Simulation summary

Compound & Functional & Remark & Base-10 logarithm of the per-molecule reaction rate in s⁻¹ at 200 °C and p(co-reactant) = 100 Pa & Base-10 logarithm of the per-molecule reaction rate in s⁻¹ at 300 °C and p(co-reactant) = 100 Pa & Base-10 logarithm of the per-molecule reaction rate in s⁻¹ at 400 °C and p(co-reactant) = 100 Pa \\
\hline
gas-phase reaction Zn(NEt2)2 + H2S → Zn(NEt2)(SH) + HNEt2 & transition-state theory on PBE0-D3(BJ) & not checked against measurements; the reactants first form a complex; the barrier from the reactants' complex may be much higher & 3.8 & 3.5 & 3.3 \\